Simulation summary

formula	symmetry	system	method	energy relative to the P-3m1 ordering with 10% unlike pairs [meV atom⁻¹]
LuHBrI	P-3m1	P-3m1 order with 15% unlike pairs	rev-vdW-DF2	0.664